YSc5N6 (space group C2/m), (111) slab, Sc2N2-terminated, with YScN2 beneath, from the bulk band edges / r²SCAN / IP: 3.56 eV
TlCdBr3 (space group Pnma), (101) surface, ending in Tl over Br, Tl, Br, Br and Cd, from the bulk band edges / HSE / IP: 5.33 eV
AgCuAl2O4 (space group P-6m2), (0001) surface, ending in half a plane of Ag over O, from the bulk band edges / r²SCAN / IP: 3.85 eV
Sr6CaZr(BO3)6 (space group R-3), (10-11) surface, ending in O over B, from the bulk band edges / HSE / IP: 7.67 eV
tetragonal perovskite PbTiO3, (110) slab, terminated by a half layer of O, with PbTiO beneath, from the bulk band edges / HSE / IP: 6.42 eV [experimental value: PbTiO3 (P4mm): ionisation energy 6.9 eV (valence band maximum relative to vacuum)]
AgZn2InS4 (space group I-42m), (110) slab, AgInS2-terminated, with Zn2S2 beneath, from the bulk band edges / HSE / IP: 6.36 eV
bonaccordite (Ni2FeO2(BO3)), (001) slab, terminated by a half layer of Ni3O4, with NiFe2O6B2 beneath, from the bulk band edges / r²SCAN+U / IP: 5.90 eV
SrMn2(PO4)2 (space group P-1), (100) slab, Sr-terminated, with Mn beneath, from the bulk band edges / HSE / IP: 6.15 eV
Ba3Lu4O9 (space group R32), (0001) slab, Lu-terminated, with 3 O beneath, from the bulk band edges / HSE / IP: 2.71 eV
layered LiRhO2, (10-14) slab, LiRhO2-terminated, with LiRhO2 beneath, from the bulk band edges / HSE / IP: 5.25 eV
Tm(SeO3)Cl (space group Pnma), (001) slab, Cl-terminated, with O beneath, from the bulk band edges / HSE (remark: 4f levels left out) / IP: 8.51 eV
CdBeS2 (space group Pmc2_1), (010) slab, S-terminated, with Be beneath, from the bulk band edges / HSE / IP: 6.93 eV
Cs2RbCo(CN)6 (space group P21/c), (10-1) surface, ending in N (out of CN2) over CN (out of CN2) and N, from the bulk band edges / HSE / IP: 8.73 eV
chalcopyrite GaSb0.5As0.5, (110) slab, Ga-terminated, with SbAs beneath, from the bulk band edges / r²SCAN+rVV10 / IP: 4.86 eV
Mg2SiO4 (space group P-3m1), (10-10) surface, ending in SiO over 2 O, from the bulk band edges / r²SCAN / IP: 8.31 eV
C14H14Cl2N4Zn (space group P2_1), (100) slab, terminated by H (out of CH2), with H (out of NH), H, a half layer of C, C, N (out of NH), Cl, CH (out of CH2) and CH3 beneath, from the bulk band edges / HSE / IP: 6.31 eV